AlRu$_{3}$W$_{4}$ in Pmmm; GGA-PBEsol; density of states within about 0.2 eV of the Fermi level: 1.080 states/eV per atom
CePt in Cmcm, +3.6% uniaxial strain along [100], other dimensions held; r²SCAN; density of states within about 0.2 eV of the Fermi level: 2.687 states/eV per atom; mean Fermi velocity: 1.532 10⁵ m/s; spin polarisation near the Fermi level: 69.74 %; largest spin moment on one atom: 0.811 μB
NiAs-type PtSn in P63/mmc, +3.6% shear strain between [11-20] and [1-100]; r²SCAN; density of states within about 0.2 eV of the Fermi level: 0.352 states/eV per atom; mean Fermi velocity: 10.15 10⁵ m/s; energy relative to the unstrained cell: 1.868 meV/atom; shear stress: 0.899 GPa
V2CrIr2CuGa2 in P-4m2; LDA; density of states within about 0.2 eV of the Fermi level: 0.564 states/eV per atom
LaPbRu in P4/nmm, at the lattice parameters of LaRuGe; MS0; density of states within about 0.2 eV of the Fermi level: 0.894 states/eV per atom
Mn2FePtNi2 in P4mm; LDA; density of states within about 0.2 eV of the Fermi level: 0.973 states/eV per atom; spin polarisation near the Fermi level: -25.83 %; largest spin moment on one atom: 3.264 μB
Ti2CoPd in P4/mmm; r²SCAN+rVV10; density of states within about 0.2 eV of the Fermi level: 1.080 states/eV per atom; mean Fermi velocity: 2.345 10⁵ m/s
Cu$_{4}$MgSn$_{2}$Sr in R-3m; r²SCAN; density of states within about 0.2 eV of the Fermi level: 0.289 states/eV per atom
MoRe$_{2}$Se$_{4}$Te$_{2}$ in P3m1; optB88-vdW; density of states within about 0.2 eV of the Fermi level: 0.495 states/eV per atom
Ag$_{5}$Au$_{2}$ in I4/mmm, (100)-plane biaxial strain: -1%; LDA (remark: doubtful: the k-mesh, or the interpolation on it, may be too coarse); density of states within about 0.2 eV of the Fermi level: 0.238 states/eV per atom
C11b NbSi$_{2}$; r²SCAN+rVV10; density of states within about 0.2 eV of the Fermi level: 0.285 states/eV per atom; mean Fermi velocity: 7.337 10⁵ m/s; energy relative to the P6422 structure: 117.7 meV/atom
I$_{6}$NbRb$_{2}$ in Fm-3m; GGA-PBEsol; density of states within about 0.2 eV of the Fermi level: 0.910 states/eV per atom; shear modulus (Hill average): 6.13 GPa; Young's modulus (Hill average): 15.94 GPa; elastic constant C11: 18.22 GPa; elastic constant C12: 10.71 GPa; elastic constant C44: 8.52 GPa